[rev-vdW-DF2] hydroxylated α-cristobalite SiO2(101) (single silanols, 4.9 OH/nm²), band of the C-C stretch of CH3 bonded to C (mixed with the N-C stretch of CH3 bonded to N; the higher in wavenumber of 2 such; 3 modes per cell) at the reacting site after the step O-H* + Hf(NEtMe)4 → O-Hf(NEtMe)3* + HNEtMe, lateral cell size 1.6 nm² (remark: such values missed their lab check in r2SCAN+rVV10; the product may have lower forms): harmonic vibrational frequency (intensity-weighted average) = 1016 1/cm